DFT results

Q: What does PET-OMAD-S (machine-learned potential) give for a neutral Ge antisite on the Sn site (GeSn) (next to 6 Te) in Sn2GeSeTe2 (P3m1, #156) (supercell size: 24 atoms, reference: pure elements)?
A: The formation energy E_f is 0.41 eV.